La2Co5B4 (lanthanum cobalt boride) [Fmmm], Ru dopant on a Co site (site 1 of 3), sublattice concentration 1/15 by r2SCAN meta-GGA => electronic density of states near the Fermi level (within about 0.4 eV) 0.365 states/eV per atom
Sc-Co-Au compound Sc3CoAu2 [P4/mmm], Mg dopant on a Sc site (13-fold site), sublattice concentration 1/12 by HSE06 hybrid DFT => electronic density of states near the Fermi level (within about 0.4 eV) 0.485 states/eV per atom, spin polarization near the Fermi level 5.56 %, total magnetization of the cell 3.781 μ_B, highest spin magnetic moment among all atomic sites 1.774 μ_B